Calculated properties

At the r2SCAN level, the calcium nitride bromide(10-14) surface (space group R-3m, rhombohedral) shows an ionization energy of 3.79 eV.
According to r2SCAN, the (011) surface of NiCrO4 (space group Cmcm) has an ionization energy of 7.35 eV.
At the r2SCAN level, the tantalum(V) oxide(110) surface (space group Pmmn, orthorhombic) shows an ionization energy of 6.80 eV.
At the r2SCAN level, the manganese dichloride(0001) surface (space group P-3m1, trigonal) shows an ionization energy of 6.98 eV.